a-Si₃N₄ slab terminated by NH₂ (4.3 nm⁻²) and NH (4.3 nm⁻²), reaction Mo(cht)(CO)3 → Mo(cht)(CO)2* + CO (Mo(cht)(CO)3 = tricarbonyl(cycloheptatriene)molybdenum) at a full inhibitor layer of butanal (bound by butanal → C4H8O*; 0.9 per nm²), in-plane cell area 1.16 nm² by ωB97M-V//r2SCAN+rVV10 (remark: not checked against measurements; an unconfirmed saddle; its edge-sharing tetrahedra may be unusually reactive; one patch of a glass that a learned potential made; the slab has a lower form) => transition-state energy (relative to the separated reactants) 0.45 eV, activation barrier (from the adsorbed state) 1.43 eV, shift of the transition-state energy by the inhibitor (inhibited less uninhibited surface, each at its best site) -0.09 eV
amorphous SiO₂ with 4.1×10¹⁴ OH/cm², reaction O-H* + Ru(dmbd)(CO)3 → O-Ru(CO)3(dmbd·H)* (Ru(dmbd)(CO)3 = tricarbonyl(2,3-dimethylbutadiene)ruthenium) at a full inhibitor layer of (dimethylamino)trimethylsilane (bound by SiMe3(NMe2) + H* → SiC3H9* + C2H7N; 2.8 per nm²), less one molecule per cell,, in-plane cell area 1.45 nm² by optB88-vdW//r2SCAN+rVV10 (remark: not checked against measurements; one patch of a glass that a learned potential made; the slab has a lower form) => transition-state energy (relative to the separated reactants) 1.26 eV, activation barrier (from the adsorbed state) 2.12 eV, reaction energy (from the separated reactants to the adsorbed products) 0.05 eV
bare W(110), reaction [C5H4N]* + HfCp(NMe2)3 → NMe2* + [C5H4N]Hf(C5H5)(NMe2)2* (HfCp(NMe2)3 = (cyclopentadienyl)tris(dimethylamido)hafnium) at a full inhibitor layer of pyridine (bound by pyridine → C5H4N* + ½ H2; 4.7 per nm²), less one molecule per cell,, 1.48 nm² cell by optB88-vdW//r2SCAN+rVV10 (remark: not checked against measurements; a structure isn't fully relaxed; from a constrained structure, not a true saddle) => transition-state energy (relative to the separated reactants) 2.15 eV, activation barrier (from the adsorbed state) 3.28 eV
amorphous Al₂O₃ with 7.2×10¹⁴ OH/cm², reaction O-H* + MoO2Cl2 → O-MoO2Cl* + HCl at a full inhibitor layer of pivalic acid (bound by tBuCOOH + OH* → C5H9O2* + H2O; 3.6 per nm²), in-plane cell area 1.11 nm² by r2SCAN+rVV10 (remark: not checked against measurements; a higher saddle may lie on the way; from a constrained structure, not a true saddle; one patch of a glass that a learned potential made; the slab has a lower form; the true top may be higher) => transition-state energy (relative to the separated reactants) 2.27 eV, activation barrier (from the adsorbed state) 2.59 eV
Ru (0001), bare, reaction HfCp(NMe2)3 → C11H22HfN3* + H* (by C-H scission; HfCp(NMe2)3 = (cyclopentadienyl)tris(dimethylamido)hafnium) at a full inhibitor layer of trimethoxy(propyl)silane (bound by Si(nPr)(OMe)3 → SiC6H15O3* + ½ H2; 1.9 per nm²), in-plane cell area 1.57 nm² by r2SCAN+rVV10 (remark: not checked against measurements; an unconfirmed saddle; the inhibitors move aside, over an unknown barrier) => transition-state energy (relative to the separated reactants) 0.96 eV, activation barrier (from the adsorbed state) 1.75 eV, shift of the transition-state energy by the inhibitor (inhibited less uninhibited surface, each at its best site) 4.01 eV